oxygen interstitial near the heterointerface of an amorphous HfO2 film on amorphous SiO2, 2.1 Å into the amorphous HfO2 from interface 2, bonded to 1 Hf + 1 Si at charge 0, bonded to 2 Hf + 1 Si at charge -2, Fermi level at the VBM of amorphous HfO2, against O2 molecules by HISS (remark: one site in one model; the defect moves or rebonds away from this site; not checked against measurements) -> ΔE_f, charge state 0 0.45 eV
interstitial H near the interface of Al2O3 on 4H-SiC(0001), 0.2 Å into the amorphous Al2O3 from interface 2, the C face, (000-1), of 4H-SiC against Al2O3, bonded to 1 C at charge +1, bonded to 1 C at charge -1, Fermi level at the VBM of 4H-SiC, against H2 molecules by DFT-r2SCAN (remark: one site in one model; includes a wider rearrangement of the stack; not converged with the cell's size; not checked against measurements) -> ΔE_f, charge state +1 -1.10 eV, ΔE_f, charge state -1 -0.99 eV
SiH2Cl adsorbed on a silicon-terminated NiSi2(111) slab precovered with 9.5 chlorine atoms per nm², 1.15 nm² of surface per periodic cell by optB88-vdW//rev-vdW-DF2 (remark: the same calculation in rev-vdW-DF2 missed its lab check on clean surfaces; the surface itself rearranges; the layer rearranges into a higher form than its reference, and a lower one may exist) -> ΔE_form with SiH4, HCl and H2 gases as the energy reference -0.32 eV, change in adsorption energy relative to the clean surface (positive = weaker binding) 1.27 eV
extra oxygen atom in an interstitial position near the SiO2/SiC(11-20) boundary (4H polytype), located 0.8 Å inside the amorphous SiO2 layer from interface 1, coordinated by 2 Si at charge +1 and by 2 Si at charge -2, Fermi level set to the 4H-SiC VBM, chemical potential from the O2 molecule by DFT-r2SCAN (remark: one site in one model; the defect moves or rebonds away from this site; not checked against measurements) -> ΔE_f, charge state 0 0.54 eV
O atom adsorbed on Ir(211) at a CO precoverage of 7.3 nm⁻², 1.09 nm² of surface per periodic cell by r2SCAN+rVV10//rev-vdW-DF2 (remark: the same calculation in rev-vdW-DF2 missed its lab check on clean surfaces; the layer rearranges into a higher form than its reference, and a lower one may exist; the layer has a lower arrangement that the search missed) -> ΔE_f [H2O(g)/H2(g) reference] 0.30 eV, change in adsorption energy relative to the clean surface (positive = weaker binding) 0.53 eV
Ni-terminated δ-Ni2Si(100) (axes b < a < c) precovered with 15.3 Si per nm² with adsorbed atomic O, 1.05 nm² of surface per periodic cell by RPBE//rev-vdW-DF2 (remark: the same calculation in rev-vdW-DF2 missed its lab check on clean surfaces) -> ΔE_f [H2O(g)/H2(g) reference] -1.06 eV, change in adsorption energy relative to the clean surface (positive = weaker binding) -1.11 eV
interstitial hydrogen near the Si2N2O/Si(001) heterointerface, 0.5 Å inside the Si at interface 1, bonds to 1 Si in the +1 charge state and to 1 Si in the -1 charge state, Fermi level at Si VBM, against molecular H2 by DFT-HSE06 (remark: one site in one model; not checked against measurements) -> ΔE_f, charge state 0 0.95 eV
V_O in amorphous In-Hf-Zn-O (In:Hf:Zn = 3:1:2 at. ratio), averaged over sites, Fermi level at E_C, chemical potential from ½O2 by DD-PBE0 (remark: a learned potential made the glass; not checked against measurements; some of its traps are shallow in r2SCAN, and may ionise in a larger cell; at some sites another trap is over 1 eV lower) -> ΔE_f (charge 0) 3.75 eV
O_i defect in amorphous In-Ga-Zn oxide, cation ratio In:Ga:Zn = 3:1:1, site where the defect resides as a peroxide in charge state 0, first O coordinated by In (2.26, 2.29, 2.31 Å), second O by In (2.27, 2.28 Å), Fermi level at the conduction band minimum, relative to ½O2 by DFT-r2SCAN (remark: a learned potential made the glass; not checked against measurements, and a related check on crystals missed; one site in one model; includes a lasting rearrangement of the glass) -> ΔE_f (charge -2) 0.01 eV
NH on θ-CuAl2(101), Al/Cu termination by rev-vdW-DF2 (remark: this method missed its lab check) -> ΔE_f [NH3(g)/H2(g) reference] -0.68 eV
oxygen interstitial near the heterointerface of an amorphous HfO2 film on amorphous In2O3, 3.1 Å into the amorphous HfO2 from interface 1, bonded to 3 Hf at charge 0, bonded to 3 Hf at charge -2, Fermi level at the VBM of amorphous In2O3, against O2 molecules by HISS (remark: one site in one model; includes a wider rearrangement of the stack; the defect moves or rebonds away from this site; not converged with the cell's size; its depth differs with its charge; not checked against measurements) -> ΔE_f, charge state -2 3.32 eV
interstitial H near the interface of amorphous SiO2 on monolayer MoS2, 5.1 Å into the amorphous SiO2 from interface 2, bonded to 1 O at charge +1, bonded to 1 Si at charge -1, Fermi level at the VBM of monolayer MoS2, against H2 molecules by HISS (remark: one site in one model; not checked against measurements) -> ΔE_f, charge state 0 2.33 eV